crystal; symmetry; case; theory; remark; result
clean Al(111); -; "Cl atom (bonded to Al of the surface; Cl-surface Al 2.18 Å) of the adsorbed product of the step MoO2Cl* → MoO2* + Cl* (earlier: MoO2Cl2 dissociates at its bond to Cl), coverage = 0.91/nm2"; r2SCAN ΔSCF on r2SCAN+rVV10 geometries; "not checked against measurements; the product may have lower forms"; "core-level Cl 2p3/2 binding-energy shift (relative to Cl bonded to Mo in gaseous MoO2Cl2, after adding the adsorbate-free surface's work function) -4.40 eV; initial-state part of the Cl 2p3/2 shift (relative to Cl bonded to Mo in gaseous MoO2Cl2, after adding the adsorbate-free surface's work function) -2.14 eV; final-state (screening) part of the Cl 2p3/2 shift (relative to Cl bonded to Mo in gaseous MoO2Cl2, after adding the adsorbate-free surface's work function) -2.26 eV"
glassy SiO2; -; one Ar atom; r2SCAN on r2SCAN+rVV10 geometries; "not checked against measurements; a learned potential made the glass"; "barrier to permeation (highest point of the easiest path through the glass, relative to the free gas, median over 5 cells) 1.38 eV; barrier to diffusion (highest point of the easiest path through the glass, relative to the lowest site, median over 5 cells) 1.40 eV"
amorphous indium gallium zinc oxide with an atomic ratio of In:Ga:Zn = 2:2:1; -; "In atom (with a share of the trapped electrons; neighbours O at 2.14, 2.19, 2.25 and 2.64 Å; nearest metal Zn at 2.62 Å; 3.21 Å from the defect) at interstitial H (charge -1; as a hydroxyl; nearest metals In at 2.6 Å, In at 2.8 Å, In at 2.9 Å, Ga at 3.0 Å and In at 3.1 Å)"; DFT-r2SCAN; "a learned potential made the glass; the structure isn't a minimum in HSE06; metals trap two of the electrons, and in HSE06 such forms are almost never as stable as charge +1; includes a lasting rearrangement of the glass"; gain of s electrons in the atom's sphere (relative to the same atom without the defect) 0.20
amorphous SiCN:H with a hydrogen content of 39 at.% (simulation cell Si36N22C28H54); -; reaction Si-N + H2O → Si-OH + H-N of one molecule with one Si-N bond, single representative site, d(Si–N) = 1.77 Å, attacked Si coordination: 1 N + 3 C, leaving N coordination: 3 Si, ∠Si–N–Si = 113° and 119° to the breaking bond; r2SCAN on r2SCAN+rVV10 geometries; "not checked against measurements; the glass is a bond-switching model"; energy of the molecule beside the bond before it reacts (relative to the free gas and the empty glass) -0.31 eV
gas-phase reaction MoI3 + SiH4 → MoHI2 + SiH3I; -; -; r2SCAN-D4//PBE0-D3(BJ); "not checked against measurements; the saddle lies below the separated products; oxidative addition wasn't searched"; activation enthalpy at 298 K (one step, from separated reactants) 38.5 kJ/mol
MoO2Cl2 adsorbed on the O-precovered (12.1 nm⁻²), Si-terminated (112) surface of tetragonal MoSi2; -; in-plane cell area 1.24 nm²; rev-vdW-DF2; "this method missed its lab check on clean surfaces; the surface itself rearranges; an adsorbed state may be short-lived; it may split as it lands; the layer has a lower arrangement that the search missed; may include a further rebuilding of the surface"; adsorption energy (negative if bound) -1.37 eV
perovskite-phase SrTiO3; -; (001) film clamped to the lattice of BaSnO3, space group Ima2, pseudocubic axes a ≤ b, single domain at 0 K and fixed strain; DFT-PBEsol; "the same calculation in r2SCAN+rVV10 missed its lab check; the cell is polar, so this may be a frozen ferroelectric's response; omits the quantum motion that keeps real SrTiO3 non-polar"; "mean static permittivity 32.6; static permittivity normal to the film 38.8; static permittivity along a 29.5; static permittivity along b 29.6; static permittivity along c 38.8"
Al-doped rutile TiO2 with 2 Al replacing Ti and 1 O vacancy per 16 formula units; -; lowest arrangement found, (100) film at 0% biaxial strain, space group Cm, the ideal rutile cell's axes, single domain at 0 K and fixed strain; DFT-PBEsol; "the same calculation in r2SCAN+rVV10 missed its lab check; functionals give different space groups; undoped rutile TiO2 comes out much too soft"; "permittivity between fields of ±1 MV/cm (normal to the film) 107; polarization induced by 1 MV/cm (normal to the film, in the stiffer sense) 9.15 μC/cm²; energy density stored at 1 MV/cm (normal to the film, in the stiffer sense) 4.28 J/cm³"
gaseous SiH3(SH); -; name: (sulfanyl)silane; binary-encounter-Bethe (BEB) theory on Hartree-Fock orbitals with an ωB97M-V threshold; not checked against measurements; "total electron-impact ionization cross section at 10 eV 0.00862 Å²; total electron-impact ionization cross section at 12 eV 0.374 Å²; total electron-impact ionization cross section at 15 eV 1.42 Å²; total electron-impact ionization cross section at 20 eV 3.57 Å²; total electron-impact ionization cross section at 30 eV 6.35 Å²; total electron-impact ionization cross section at 50 eV 8.16 Å²"
2H-MoS2; P63/mmc; Er_Mo defect; r2SCAN+rVV10; this charge state isn't settled; Bader charge of the Er atom (defect charge -1) 1.65 e
clean (110) surface of GaAs; -; "reaction SiH4(g) → SiH3* + H* (dissociative adsorption; SiH3 goes to the As atom and H to the Ga atom) at two bonded surface atoms (bare Ga and bare As), A = 1.35 nm² per surface cell"; RPBE//r2SCAN+rVV10; "r2SCAN+rVV10 missed its lab check on barriers; a lower path may exist"; "activation barrier (from the adsorbed state) 1.19 eV; transition-state energy (relative to the separated reactants) 1.33 eV; reverse barrier 1.29 eV; overall barrier (largest rise from any state to a later one) 1.33 eV"
N_O in amorphous In-Ga-Zn-O (In:Ga:Zn = 4:1:1); -; Fermi level at Ec, μ referenced to ½E[N2] and ½E[O2]; DD-PBE0; "a learned potential made the glass; not checked against measurements, and a related check on crystals missed"; "standard deviation over sites of the formation energy (charge +1) 0.36 eV; standard deviation over sites of the formation energy (charge -1) 0.24 eV"
SiCH2CHCH2 adsorbed on Co/Si-terminated CoSi(100); -; -; RPBE//rev-vdW-DF2; the same calculation in rev-vdW-DF2 missed its lab check; formation energy (against CH4(g), SiH4(g) and H2(g)) 2.80 eV
clean Ru(0001); -; "reaction HfCp(NMe2)3 → C11H22HfN3* + H* (by C-H scission; HfCp(NMe2)3 = (cyclopentadienyl)tris(dimethylamido)hafnium) at a full inhibitor layer of 3-hexyne (bound by hexyne → C6H9* + ½ H2; 3.2 per nm²), less one molecule per cell,, A = 1.57 nm² per cell"; rev-vdW-DF2//r2SCAN+rVV10; not checked against measurements; "transition-state energy (relative to the separated reactants) 0.51 eV; activation barrier (from the adsorbed state) 1.16 eV; shift of the transition-state energy by the inhibitor (inhibited less uninhibited surface, each at its best site) 2.84 eV; reaction energy (from the separated reactants to the adsorbed products) 0.08 eV"
the gas-phase reaction NbMeF4 → NbF4 + Me; -; -; a collision-limit estimate on CCSD(T)//PBE0-D3(BJ); not checked against measurements; "log10 of an upper bound on the high-pressure rate constant in s⁻¹ (200 °C) -7.5; log10 of an upper bound on the high-pressure rate constant in s⁻¹ (300 °C) -3.0; log10 of an upper bound on the high-pressure rate constant in s⁻¹ (400 °C) 0.1"
monoclinic HfO2; P21/c; Na_Hf defect, dopant-favourable growth limit, (Δμ_Na, Δμ_Hf) = (-2.29, -9.21) eV with respect to the elements; r2SCAN with HSE06 band edges + a polaron self-interaction correction; not checked against measurements; formation energy with Fermi level at valence band top (charge -2) 7.42 eV
gas-phase dissociative electron attachment e⁻ + GaBr3(PMe3) → GaBr2(PMe3)⁻ + Br; -; -; r2SCAN-D4//ωB97X-D3(BJ); not checked against measurements; thermochemical threshold energy at 0 K 1.67 eV
amorphous indium gallium zinc oxide with an atomic ratio of In:Ga:Zn = 10:1:1; -; "Zn atom (bonded to 5 O; 3.59 Å from the defect) at interstitial H (charge -1; as H on metal; nearest metals In at 1.8 Å, In at 2.1 Å, In at 2.9 Å, In at 2.9 Å and In at 3.2 Å)"; HSE06 on r2SCAN geometries; "such values missed their lab check; a learned potential made the glass; usually not the lowest form at this charge"; quadrupole coupling C_Q of ⁶⁷Zn 22.2 MHz
SiO2/strained-Si0.75Ge0.25(001) (in-plane lattice constant of Si); -; "O atom (bonded to 2 Si at 1.61 Å with an angle of 158°; 3.4 Å from the defect's centre; 2.2 Å into the amorphous SiO2 from the interface) at interstitial H (charge +1; 4.5 Å into the amorphous SiO2 from the interface) in a stack"; r2SCAN ΔSCF on HSE06 geometries; "atoms' shifts narrowly missed their lab check; one small model of the interface; the alloy is an ordered stand-in"; core-level O 1s binding-energy shift (relative to the same atom without the defect) 0.59 eV
CH3C(C)CH on Al-terminated gamma-TiAl(110); -; -; optB88-vdW//rev-vdW-DF2; the same calculation in rev-vdW-DF2 missed its lab check; formation energy (against CH4(g) and H2(g)) 3.62 eV
C at the Σ27 (115)[1-10] symmetric tilt grain boundary in fcc Cu; -; interstitial occupancy, solute areal density of 1.0×10¹⁴ cm⁻²; DFT-r2SCAN; may depend on the cell's size; "shortest C-Cu distance 1.96 Å; Bader charge of the C solute -1.04 e; expansion normal to the boundary, relative to the clean one 0.04 Å"
the aqueous reaction SiHF2(GeH3) + H2O → SiF2(OH)(GeH3) + H2; -; undissociated molecules at 1 mol/L in pure water, no explicit solvent; LC-ωPBE-D3(BJ)/SMD//B3LYP-D4; checked against only a few measurements; Gibbs energy of reaction at 25 °C -90.8 kJ/mol
surface reaction Mo(NH3)Cl2(ads) → Mo(NH2)Cl2(ads) + H(ads) on the Mo/N-terminated (001) plane of β-Mo2N; -; -; rev-vdW-DF2; this method puts whole depositions too far uphill; reaction energy (each species adsorbed separately) -0.42 eV
reaction of Si(OSiH3)2F–OSiH3 (model compound for SiO2) with HF and the H3O⁺ ion that cleaves the Si–O linkage in water; -; associative mechanism, 3 additional explicit waters, preformed etchant complex at 1 mol/L; ωB97M-V/C-PCM//B3LYP-D4; "this method missed its lab check; in ωB97M-V/SMD it lies below a neighboring minimum, so is no barrier from that side"; Gibbs energy of the third transition state relative to the separated reactants (Si-O breaks, 25 °C) 50.3 kJ/mol
clean cobalt (0001) versus OH-terminated amorphous SiO2 (4.1 OH/nm²); -; initial uptake of HfCl4 with no inhibitor, P_prec = 10 Pa; transition-state theory on rev-vdW-DF2//r2SCAN+rVV10 (no better than guessing on published processes); "this method missed its lab check on sticking probabilities; first steps on ideal surfaces, not a film's selectivity; one patch of a glass that a learned potential made; the limits are for a further step that takes 1 s or no time; the slab has a lower form; this approach missed its lab check on selectivity; uptake on Co(0001) may be too high"; "lower limit of log10 of the uptake rate on Co(0001) over that on SiO2 (350 °C) -1.3; upper limit of log10 of the uptake rate on Co(0001) over that on SiO2 (350 °C) 1.0"
bare W(110); -; "reaction Mo(MeCp)(CO)2(NO) → O* + C8H7MoNO2* (Mo(MeCp)(CO)2(NO) = dicarbonyl(methylcyclopentadienyl)(nitrosyl)molybdenum) at a full inhibitor layer of (dimethylamino)trimethylsilane (bound by SiMe3(NMe2) → SiC5H14N* + ½ H2; 2.0 per nm²), less one molecule per cell,, 1.48 nm² cell"; rev-vdW-DF2//r2SCAN+rVV10; not checked against measurements; reaction energy (from the separated reactants to the adsorbed products) -7.46 eV
amorphous indium gallium zinc oxide with an atomic ratio of In:Ga:Zn = 3:2:1; -; "H atom (neighbours In at 1.74 Å (which has 5 O), In at 2.00 Å (6 O); nearest O at 2.13 and 2.57 Å) at interstitial H (charge -1; as H on metal; nearest metals In at 1.7 Å, In at 2.0 Å, Ga at 2.6 Å, Ga at 2.7 Å and Ga at 3.5 Å)"; DFT-r2SCAN; "such values missed their lab check, which had only other elements; a learned potential made the glass; usually not the lowest form at this charge"; "quadrupole coupling C_Q of ²H 0.065 MHz; field-gradient asymmetry η 0.34"
Si-I; -; Se_Si–Va_Si complex, charge -1, spin 1/2, about Cs symmetry, nucleus: Si with 4 Si at 2.37 to 2.43 Å, 2.43 Å from the atom with the most spin, mean of 2 alike; DFT-HSE06; "sensitive to the k-mesh; rough, as it's sensitive to the k-mesh; the isotropic part lacks core polarization"; "isotropic ²⁹Si hyperfine coupling a -58.4 MHz; axial ²⁹Si hyperfine coupling b (A∥ = a + 2b) -5.99 MHz"
Ta; Im-3m; in uniaxial strain normal to (110), lateral lattice held; DFT-r2SCAN; past the first instability in r2SCAN; "strain energy (at 9% tensile strain) 114.2 meV/atom; strain energy (at 12% tensile strain) 190.2 meV/atom; strain energy (at 15% tensile strain) 278.6 meV/atom; strain energy (at 18% tensile strain) 377.3 meV/atom; strain energy (at 21% tensile strain) 484.5 meV/atom; strain energy (at 24% tensile strain) 598.6 meV/atom"
SrTiO3 (perovskite, 4 f.u. cell, 1 Ba in place of Sr); -; (111) film at -2% biaxial strain, space group Pm, pseudocubic axes a ≤ b ≤ c; r2SCAN+rVV10; "not checked against measurements; functionals disagree on how polar it is; for one orientation of the dopants; omits the quantum motion that keeps real SrTiO3 non-polar; includes local shifts around the defects"; "mean polar displacement of Ti along a 0.025 Å; mean polar displacement of Ti along b 0.028 Å; mean polar displacement of Ti along c 0.028 Å"
rutile TiO2 supercell (8 formula units) with 1 Lu substituting for Ti and 1 F for O; -; T = 0 K, single domain, strain fixed at the zero-stress geometry, most favorable configuration found, SG Imm2, ideal rutile cell axes, a ≤ b; r2SCAN+rVV10 with PBEsol's Born charges and ε∞; "this method missed its lab check; undoped rutile TiO2 comes out much too soft"; "mean static permittivity 90.5; static permittivity along a 94.9; static permittivity along b 94.9; static permittivity along c 81.7"
glassy ZrO2; -; one Ar atom, site of lowest insertion energy in one supercell, nearest atom of the unperturbed glass 2.31 Å from its center, tightest contact Ar–O 2.50 Å; r2SCAN on r2SCAN+rVV10 geometries; "not checked against measurements; a learned potential made the glass; bonds of the glass change"; solution energy (from the free gas, negative if bound) 1.60 eV